DFT results

compound & space group & case & method & theoretical energy gap [eV] \\
\hline
InGaSb2 & - & (11-20) film, about 9 Å thick, with As for the outermost Sb & HSE06@PBE & 1.50 \\
LaYO₃ & P3̄m1 & - & DFT (PBEsol) & 3.88 \\
HgMg₃S₂Se₂(112̄0) surface & P3m1 & 4.1 Å film & DFT (LDA) & 2.58 \\
TiWRh₂(1 1 0) surface & P4/mmm & 5.9 Å film & DFT (PBEsol) & 0.00 \\